Computed values

At the DD-RSH-CAM level, Fe substituting for Si (FeSi) in sinoite (Si2ON2) (remark: the carriers may be the host's own; a charge may not be stable; this method missed its lab check) shows a maximum stable charge state of 2 e. At the HSE06 level, Sc substituting for Ta (ScTa) in B-Ta2O5 (C2/c, monoclinic) (remark: a further charge may be stable) shows a maximum stable charge state of 0.00 e and a minimum stable charge state of -2 e. According to HSE06, As on N's site in InAl7N8 (Cm) (an ordered alloy, on the 2a site with 4 Al neighbours at a mean 1.94 Å) (remark: a further charge may be stable; a charge may not be stable) has a maximum stable charge state of 6 e. At the r2SCAN with HSE06 band edges level, S substituting for N (SN) in cubic BN (F-43m, cubic) (remark: a further charge may be stable; this method missed its lab check) shows a maximum stable charge state of 1 e and a minimum stable charge state of 0.00 e.